DFT results

HSE06 run on KMgPCl₆ in P312, #149, (101̄0) plane strained biaxially by +1.2% finished: calculated band gap = 4.1 eV
HSE06 run on Ge₂S₃ in R3̄m, #166 finished: calculated band gap = 0.0 eV
HSE06 run on MgSc₂Se₂Te₂ in P1, #1 finished: calculated band gap = 2.4 eV
HSEsol run on ordered In₀.₂₅Ga₀.₂₅Al₀.₅P in Amm2, #38, (001) plane strained biaxially by +1% finished: calculated band gap = 2.1 eV